Computed values

formula, system, theory, remark, quadrupole coupling C_Q of ¹⁷O [MHz]
a-InGaZnO4 (cooling rate 270 K/ps), "O atom (bonded to 1 In, 1 Ga and 1 Zn; 3.64 Å from the defect) at interstitial H (charge +1; as a hydroxyl; nearest metals Ga at 2.4 Å, In at 2.6 Å, In at 2.8 Å, Zn at 2.9 Å and Ga at 3.1 Å)", LAK on r2SCAN geometries, such values missed their lab check; a learned potential made the glass, 4.90